Within r2SCAN, AlGaSc3N5 (space group R3m, No. 160) (remark: without LO-TO splitting) is found to have a top optical phonon of 780 cm-1.
Within PET-OMAD-S+D3(BJ) (machine-learned potential), Sc2SSe2 (space group R-3m, No. 166) (remark: without LO-TO splitting) is found to have a top optical phonon of 330 cm-1.
Within HSE06, ScCa2C3 (space group Immm, No. 71) (remark: without LO-TO splitting) is found to have a top optical phonon of 1454 cm-1.
Fe2SrSb2 (space group P-3m1, No. 164) was studied in PBEsol (remark: without LO-TO splitting), where its top optical phonon equals 264 cm-1.
InHgZrHf (space group I4/mmm, No. 139) (at 15 GPa) was studied in PBEsol (remark: without LO-TO splitting), where its top optical phonon equals 238 cm-1.
Ga4NP3 (space group Pmm2, No. 25) was studied in GFN1-xTB (tight binding) (remark: without LO-TO splitting), where its top optical phonon equals 380 cm-1.
Within PBEsol, Y2IrSi (space group Amm2) (+2% uniaxial strain along [001]) (remark: without LO-TO splitting) is found to have a top optical phonon of 331 cm-1.
In3GaAsSb3 (space group Pm) was studied in r2SCAN (remark: without LO-TO splitting), where its top optical phonon equals 207 cm-1.